compound, space group, case, method, remark, result
tetragonal Ni1 Rh4, #139, "neutral vacancy on the nickel sublattice (V_Ni), 25-atom cell, Rh-rich", PET-OMat-S (machine-learned potential), -, formation enthalpy 1.63 eV
orthorhombic Ag1 Cu8 Pt3, #47, -, optPBE-vdW, -, density of states within about 0.4 eV of the Fermi energy 0.430 states/eV per atom
cubic Cu1 Hf1 In1 Pt1, #216, "neutral boron interstitial (B_i), 32-atom cell, from the pure elements", GGA-PBEsol, -, formation enthalpy 2.01 eV
monoclinic Co2 Fe1 Ni2 Pt5, #10, -, EAM (force field), -, lowest optical phonon frequency at Γ (imaginary shown as negative) 43.90 cm^-1
FePt2, I4/mmm, "(001) surface, 5.7 Å film", HSE, doubtful, WF 5.12 eV
orthorhombic Hf1 Ir3 Ru3 Sc3 Zr2, #44, -, GGA-PBEsol, -, bulk modulus B_0 194 GPa
orthorhombic Cr3 P3 Ta1 Ti2, #38, -, r²SCAN, -, transverse elastic wave velocity in the polycrystal 4.381 km s⁻¹; Debye temperature (elastic) 618.5 K
monoclinic Nb1 S8 W3, #6, -, r2SCAN+D3(BJ), -, density of states within about 0.4 eV of the Fermi energy 0.262 states/eV per atom
(100) tetragonal Ba1 Cu1 F1 Se1 surface, #129, 8.3 Å film, LDA, doubtful: it includes the strain energy of another functional's geometry, surface energy per unit area 0.51 J m-2
trigonal Co7 Ni2, #162, "neutral vacancy on the nickel sublattice (V_Ni), 27-atom cell, Ni-rich", r²SCAN, -, formation enthalpy 1.66 eV
orthorhombic B2 Cs1 O6 Ta1, #31, "oxygen-site phosphorus (P_O) (site 1 of 4), 1 in 24", r2SCAN+D3(BJ)-ATM, doubtful, calculated widest band gap in the vicinity of the Fermi level 1.021 eV
monoclinic In1 Pd1, #12, -, GGA-PBEsol, -, density of states within about 0.2 eV of the Fermi energy 0.362 states/eV per atom
orthorhombic Sn1 V5, #65, -, PET-OMAD-S (machine-learned potential), without LO-TO splitting, highest optical phonon frequency at Γ 322 cm^-1
Sr3Ca4Zn, P4/mmm, -, PET-MAD-S 1.6 (machine-learned potential), without LO-TO splitting, highest optical phonon frequency at Γ 164 cm^-1
SrPtAs, -, "(11-20) film, about 11 Å thick (on the ordered crystal's own axes), with Ba for the outermost Sr", HSE, -, calculated band gap 0.00 eV
rhombohedral Pd3 S1 Se1 Tl2, #160, -, GGA-PBEsol, -, ΔE_f -0.37 eV atom⁻¹
(110) cubic Co1 Fe1 Ga1 Si1 surface, #216, 3.9 Å film, r²SCAN, -, net magnetization 0.79 μB per atom
hexagonal C5 Ta2 W3, #187, "neutral tungsten on the tantalum site (W_Ta), 40-atom cell, from the pure elements", GGA-PBEsol, -, formation enthalpy -0.03 eV
tetragonal Cu1 P1 Zr4, #124, "neutral vacancy on the copper sublattice (V_Cu), 24-atom cell, from the pure elements", GGA-PBEsol, -, formation enthalpy 1.48 eV
Al4InGaP4As2, Cm, -, GGA-PBEsol, -, average volume per atom 22.0 Å³/atom
Y3GaCu4O8, C2/m, -, r²SCAN, -, electron band mass 0.67 m₀
La3NiInS7, P63, "Cl substituting for S (site 1 of 3), 1 in 14", LDA, not the ground state; doubtful, calculated widest band gap in the vicinity of the Fermi level 0.635 eV
monoclinic Br1 Cl1 Cu2 I4, #6, -, LDA, -, hole effective mass m_h* harmonically averaged over directions 0.897 m₀; G_VRH 12.11 GPa; Young's modulus E in the Hill approximation 32.02 GPa; largest normal-mode wavenumber at the simulation cell's Brillouin-zone center 236.5 cm^-1; enthalpy of mixing ΔH_mix from the P21/m end members CuI2Br and CuI2Cl 2.153 meV atom⁻¹; ν_H 0.322
(11-20) trigonal Ca3 S1 Te2 surface, #164, 4.3 Å film, SCAN+rVV10, -, valence band maximum below the vacuum level 5.05 eV
monoclinic Al2 Ga3 N1 P4, #8, -, rMS-RPBEl, -, hole effective mass m_h* harmonically averaged over directions 0.288 m₀
tetragonal Mg2 S5 Zn3, #119, -, HSE, -, unit-cell edge length a 3.899 Å; c-axis lattice parameter 27.67 Å
(001) B20 NiSi surface, -, 8.9 Å film, LDA, -, density of states within about 0.2 eV of the Fermi energy 0.317 states/eV per atom
Ca2 Mg1 Rh3, -, "(10-10)-oriented film, about 10 Å thick (on the ordered crystal's own axes), with Sr for the outermost Ca", r²SCAN, -, density of states within about 0.2 eV of the Fermi energy 0.737 states/eV per atom
tetragonal Ag12 Au3 In1, #123, "neutral krypton interstitial (Kr_i), 32-atom cell", r²SCAN, -, displacement d_max of the most displaced host atom 0.990 Å
(010) orthorhombic Au1 In4 Ir1 Sr2 surface, #38, 11.2 Å film, HISS, -, calculated band gap 0.00 eV
orthorhombic As4 Ga6 P1 Sb1, #25, "arsenic-site silicon (Si_As) (site 3 of 4), 1 in 8", r²SCAN, -, calculated widest band gap in the vicinity of the Fermi level 0.751 eV; calculated HOMO-LUMO energy gap ΔE_HL 0.000 eV
trigonal Ge9 Sn7, #156, "neutral vacancy on the germanium sublattice (V_Ge) (site 2 of 9), 48-atom cell", LDA, doubtful, total magnetic moment per cell 0.000 Bohr magnetons